DFT results

formula & space group & system & theory & remark & result \\
\hline
InAuZr$_{4}$N$_{2}$ & P$\bar{6}$m2 & - & HSE06 hybrid DFT & - & N(E) within ~0.2 eV of E$_{F}$ 0.327 states/eV per atom \\
VY$_{2}$PO$_{8}$ & I$\bar{4}$m2 & - & HSE06 hybrid DFT & - & theoretical VBM–CBM gap 4.62 eV \\
Li3Lu3ZnAg2 & P-6 & - & WC & doubtful: it includes the strain energy of another functional's geometry & mixing energy relative to LiLuZn and LiLuAg in the P$\bar{6}$2m structure 4.041 meV/atom \\
Mg$_{3}$HgSe$_{3}$Te & P3m1 & +1.2% biaxial strain in the (11-20) plane & vdW-DF-cx & - & theoretical direct band gap 0.402 eV \\